Computed values

Crystal  Symmetry  System  Functional  Remark  Result  experimental value
Sc5Sb4S  I4/mmm  -  r2SCAN+rVV10  -  elongation ratio of the Wulff shape 1.01; degree of flatness of the equilibrium particle shape 1; percentage area of the main crystallographic form in the equilibrium habit 67 %; area-averaged γ of the equilibrium crystal shape (ECS) 0.63 J m⁻²; energy of formation of a 5 nm nanocrystal -1.146 eV atom⁻¹; Wulff shape sphericity Ψ 0.81  -
Ti2Rh  I4/mmm  -  r2SCAN  -  theoretical density 7.23 g/cm³; formation energy ΔEcp relative to the most competing phases -47 meV per atom; cohesion energy 5.60 eV atom⁻¹; N(EF) 0.40 per eV per atom  Ti2Rh (phase not stated): density = 6.76 g/cm³
BaSrPrNbO6  P-1  -  HSE06  4f levels left out  calculated minimum direct band gap 4.73 eV  -
y-Y2Si2O7  -  cobalt at an interstitial site (Co_i)  the study of a defect in HSE06 (with r2SCAN's lattice and size correction)  -  donor ionisation energy EC − ED calculated with HSE06 1.74 eV; defect acceptor ionization energy EA − EV calculated with HSE06 5.72 eV; min(ET − EV, EC − ET) for the deepest defect level in HSE06 3.37 eV  -